First-principles data

Compound  System  Theory  Remark  Result
loss of one H atom from adsorbed C2H5 to the Al/Ni-terminated NiAl(110) surface, leaving CH3CH* and H*  -  r²SCAN+rVV10//rev-vdW-DF2  not checked against measurements  ΔE of reaction with adsorbates at infinite separation 0.12 eV
ZB InP  F_i center  r²SCAN+rVV10  -  Bader charge on F for defect charge state q = +1 -0.85 e; Bader charge on F for defect charge state q = -1 -0.85 e
the gas-phase ligand exchange AlF3 + SiH2I2 → AlF2I + SiH2FI  -  transition-state theory with Eckart tunneling on PW6B95-D3(BJ)//ωB97X-D3(BJ)  not checked against measurements; overstated, as the saddle lies below the reactants  common logarithm of the high-pressure limiting rate coefficient in cm³ molecule⁻¹ s⁻¹ at 100 °C -12.9; common logarithm of the high-pressure limiting rate coefficient in cm³ molecule⁻¹ s⁻¹ at 200 °C -13.3; common logarithm of the high-pressure limiting rate coefficient in cm³ molecule⁻¹ s⁻¹ at 300 °C -13.4; common logarithm of the high-pressure limiting rate coefficient in cm³ molecule⁻¹ s⁻¹ at 400 °C -13.5
Cl-exchanged β-Si3N4(0001) (initially 6.0 NH2 and 6.0 NH per nm², 2.0 NH2 per nm² replaced by Cl)  cell area 1.50 nm²  r²SCAN+rVV10  -  number of back bonds broken in the simulation cell 0.0
OH-terminated anatase TiO2(001) (4.7 terminal OH nm⁻²)  surface O atom (bonded to H and Ti, and to Hf of the adsorbate; donating an H bond to O; 0.1 Å below the adsorbate-free surface's top heavy atom) beside the adsorbed product of the step O-H* + HfCl4 → O-HfCl3* + HCl, adsorption density 0.78 nm⁻²  PBEsol ΔSCF on r²SCAN+rVV10 geometries  its lab check passed, but had no case like this; the real surface's full reconstruction is left out; the product may have lower forms  binding energy Eb of the oxygen 1s level with respect to the vacuum level of the surface without adsorbates (calibrated to one measured line) 537.03 eV; O 1s binding energy shift relative to the substrate peak 1.34 eV
tetragonal (P42/nmc) ZrO2 doped with Al on 6.25% of the cation sites, with compensating vacancies on 1.56% and uncompensated vacancies on 3.12% of the O sites  fully relaxed, single Zr30Al2O61 SQS  DFT (PBEsol)  the same calculation in r2SCAN+rVV10 missed its lab check  relative energy with respect to the ferroelectric Pca2_1 phase 11.6 meV per formula unit
a-In–Ga–Zn–O with cation ratio In:Ga:Zn = 1:2:1  Ga atom (bonded to 4 O; 3.68 Å from the defect) at an O vacancy holding one H (charge +1; as H on metal; the missing O was bonded to 3 In and 1 Ga; nearest metals In at 1.9 Å, In at 2.5 Å, In at 2.6 Å, Ga at 2.7 Å and Zn at 3.0 Å)  LAK on r²SCAN geometries  such values missed their lab check; a learned potential made the glass; includes a lasting rearrangement of the glass  ⁷¹Ga quadrupolar coupling constant C_Q 17.5 MHz
peroxide defect formed by hole self-trapping (charge state +2) in amorphous In-Ga-Zn-O (In:Ga:Zn = 4:1:1)  charge +2, as a peroxide ion, with O bonded to In at 2.18 Å, In at 2.25 Å, and O bonded to Zn at 2.04 Å, In at 2.38 Å, In at 2.57 Å  DFT (r2SCAN)  a learned potential made the glass  interatomic distance in the O–O bond 1.496 Å; wavenumber of the highest harmonic normal mode of the defect in a frozen host 849 cm-1; average Bader charge of those O atoms -0.70 e
fcc Al Σ3(111)[1-10] symmetric tilt GB (coherent twin) with O solute  solute concentration per unit boundary area: 1.21 nm⁻²  DFT (PBEsol)  the same calculation in r2SCAN missed its lab check; the solute's site lies off the boundary plane  segregation energy at the most favorable segregation site, referenced to the lowest-energy bulk Al site (negative means segregation is favorable) -0.01 eV
organosilicate glass (SiCOH) with 25% of its bridges as Si-CH2-Si (Si32C16O48H32 model)  reaction Si-O + HCl → Si-Cl + H-O of one molecule with one Si-O bond, one bond chosen as representative, 1.62 Å long, coordination 4 O at the attacked Si and 2 Si at the leaving O, angle at that O 144°  r²SCAN+rVV10  not checked against measurements; the glass is a bond-switching model  pre-reaction complex (PRC) formation energy from the free gas molecule and the empty glass host -0.34 eV
nonpolar o-phase (Pbcn) ZrO2 (001) film with 2 layers of metal ions and vacuum on both sides  indexed with a = 5.0 Å, b = 5.6 Å, c = 5.2 Å, no adsorbates  HSE06 on r²SCAN+rVV10 geometries  not checked against measurements; the Pbcn crystal isn't quite a minimum; the film left that phase as it relaxed, and what it became depends on the search; the k-mesh can miss a band edge  IP (average of both sides) 7.84 eV; average electron affinity (EA) of the top and bottom surfaces 2.23 eV; calculated electronic band gap (counting any surface states) 5.61 eV
metathesis reaction WCl5 + SiH2I2 → WCl4I + SiH2ClI in the gas phase  -  transition-state theory with Eckart tunneling on PW6B95-D3(BJ)//ωB97X-D3(BJ)  not checked against measurements; strong spin-orbit coupling is left out  common logarithm of the high-pressure limiting rate coefficient in cm³ molecule⁻¹ s⁻¹ at 100 °C -21.3; common logarithm of the high-pressure limiting rate coefficient in cm³ molecule⁻¹ s⁻¹ at 200 °C -20.0; common logarithm of the high-pressure limiting rate coefficient in cm³ molecule⁻¹ s⁻¹ at 300 °C -19.2; common logarithm of the high-pressure limiting rate coefficient in cm³ molecule⁻¹ s⁻¹ at 400 °C -18.6
gas-phase adduct of PtCl2(CO) with Si2H6 preceding oxidative addition to form Pt(SiH3)2Cl2(CO)  multiplicity = 1  ωB97X-D3(BJ)  -  entropy relative to the separated reactants at 298 K and 1 bar -158.4 J/(mol K); Pt–H distance for the extra bond between the two reactants 1.60 Å; Mayer bond order of the additional Pt–H bond between the two reactants 0.57; Hirshfeld charge of the first reactant fragment -0.06 e
gas-phase reaction CBr3 → CBr2 + Br  -  ωB97M-V//PBE0-D3(BJ)  -  BDE_298 217.4 kJ/mol; reaction Gibbs energy, ΔrG, at T = 298 K and p = 1 bar 180 kJ/mol; reaction Gibbs energy, ΔrG, at T = 500 K and p = 1 bar 154 kJ/mol; reaction Gibbs energy, ΔrG, at T = 700 K and p = 1 bar 128 kJ/mol
bulk GaAs (F-43m) in which Be substitutes for 6.25% of the Ga (N_Be = 1.4×10²¹ cm⁻³)  periodic charge-neutral doping, pristine r2SCAN lattice constants, SOC not included  HSE06 on r²SCAN geometries  this method missed its lab check  calculated bandgap shift of the undoped host with the same number of holes and a uniform compensating background -0.024 eV; optical bandgap increase of the undoped host with as many holes in a homogeneous neutralizing background 0.633 eV; Drude effective mass of the pure host with as many valence-band holes on a homogeneous negative background 0.429 m_e; unscreened Drude plasma frequency of the pure host with equivalent jellium-compensated hole doping 2.10 eV
a-In–Ga–Zn–O with cation ratio In:Ga:Zn = 1:3:2  O atom (bonded to 1 In and 2 Ga; 2.95 Å from the defect) at an O vacancy holding one H (charge -1; as H on metal; the missing O was bonded to 2 In, 1 Ga and 1 Zn; nearest metals Ga at 1.8 Å, In at 1.9 Å, Zn at 2.6 Å, In at 3.0 Å and Ga at 3.6 Å)  DFT (r2SCAN)  such values missed their lab check; a learned potential made the glass; it may ionize in a larger cell; metals trap two of the electrons, and in HSE06 such forms are almost never as stable as charge +1  C_Q(¹⁷O) 4.51 MHz; EFG asymmetry parameter η 0.20
the gas-phase reaction BiH2(OtBu) → BiH2(OH) + Me2C=CH2  -  r²SCAN-D4//PBE0-D3(BJ)  not checked against measurements  enthalpy change of the reaction at 298 K 62.2 kJ/mol
dissociation of adsorbed BH into adsorbed B and H on Ir(111)  -  rev-vdW-DF2  not checked against measurements  ΔE of reaction with adsorbates at infinite separation 0.23 eV
an O vacancy near the interface of amorphous HfO2 on amorphous InGaZn4O7  4.0 Å into the amorphous InGaZn4O7 from interface 2, at a site bonded to 1 Ga + 2 Zn  HISS  one site in one model; a metastable level in HSE06; the glass itself may hold the carrier; the same calculation in HSE06 missed its lab check  (+1/0) charge transition level above the a-InGaZn4O7 VBM 2.75 eV
adsorbed TaF species on the N-terminated (10-11) facet of ε-phase TaN  -  optB88-vdW//rev-vdW-DF2  the same calculation in rev-vdW-DF2 missed its lab check  ΔEf (vs. Ta(s), HF(g), H2(g)) -1.55 eV
pseudomorphic Re/Pt(111)  1 monolayer  r²SCAN+rVV10  the slab's magnetism may be an artefact  WF 5.67 eV; min. distance, first deposited layer to substrate platinum atoms 2.65 Å; Bader charge per atom in the first layer 0.25 e; magnitude of the topmost atomic layer's Hirshfeld magnetic moment per atom (spin only) 0.00 μ_B; surface-layer d-band centre with respect to the Fermi level -0.99 eV
Ti(HCl)(NH)Cl3 adsorbed on N/Ti-terminated TiN(100)  -  rev-vdW-DF2  -  minimum adsorbate–surface Ti–N distance 1.99 Å; shortest bond from adsorbate Ti to surface Ti 2.83 Å; minimum adsorbate–surface Cl–Ti distance 2.49 Å; minimum adsorbate–surface N–Ti distance 1.99 Å; largest Ti-Cl bond length inside the adsorbate 2.83 Å; d(Cl–H) in the adsorbate 1.30 Å
free-standing (001) slab of tetragonal (P42/nmc) HfO2 with 6 cation layers  Miller indices referred to a 3.6 × 3.6 × 5.2 Å cell, 2 NH3 adsorbed per 25 Å² surface cell on each side  PBEsol on r²SCAN+rVV10 geometries  not checked against measurements  bulk energy difference ΔE, parent phase minus monoclinic (P21/c) phase 134.8 meV per cation
splitting of Y(OH)2(H2O)-OY(OH)2(H2O) (Y2O3 model cluster) at the Y–O bond by H2O2 (its O–O bond remaining unbroken) under aqueous conditions  explicit solvation by 3 further H2O, 1 mol dm⁻³ etchant, mechanism in which the metal first coordinates the new ligand  ωB97M-V/SMD//B3LYP-D4  this method missed its lab check; the metal has fewer neighbors than in many solids, so may react far more easily than its film; the metal may hold too few waters; ωB97M-V's barriers on metals are below measured ones; forms with a further bridge, which can be much lower, were left out  activation free energy at 25 °C (largest rise from the reactants or any earlier minimum) 51.7 kJ/mol; log10 of the pseudo-first-order Eyring rate constant per bond in s⁻¹ at 25 °C and 1 mol/L etchant 3.7